Calculated properties

Calculations on the reaction O-H* + HfCl4 → O-HfCl3* + HCl at a full inhibitor layer of methanethiol (bound by MeSH + OH* → CH3S* + H2O; 3.3 per nm²) on amorphous HfO2 with 6.7 OH per nm² (1.19 nm² cell) with ωB97M-V//r2SCAN+rVV10 (remark: not checked against measurements; one patch of a glass that a learned potential made) yield an apparent barrier (transition state vs. separated reactants) of -1.25 eV, a reaction barrier from the adsorbed state of 0.51 eV, a TS energy on the inhibited surface relative to that on the uninhibited surface, each at its best site of 0.36 eV, an E(adsorbed products) − E(separated reactants) of -1.63 eV and a reaction energy to the fully separated products, referenced to the separated reactants of -1.26 eV.